Simulation summary

We ran HSE06 on r²SCAN geometries on an H on metal at an O vacancy holding one H (charge +1) in amorphous In-Zn-O with In:Zn = 5:1 (remark: such values missed their lab check, which had only other elements; a learned potential made the glass; some sites include a lasting rearrangement of the glass) and found that its ²H quadrupole coupling e²qQ/h (C_Q), average magnitude over 21 sites is 0.048 MHz, its minimum magnitude of the ²H quadrupolar coupling constant C_Q over 21 sites is 0.014 MHz, its unsigned quadrupolar coupling C_Q of the ²H nucleus, greatest value among 21 sites is 0.081 MHz, its spread (1 s.d.) in the absolute value of the nuclear quadrupole coupling constant C_Q of ²H among 21 sites is 0.014 MHz, its mean absolute value of C_Q(H-2) over the 10 sites bonded to 2 In is 0.049 MHz and its mean absolute value of C_Q(H-2) over the 4 sites bonded to 3 In is 0.044 MHz.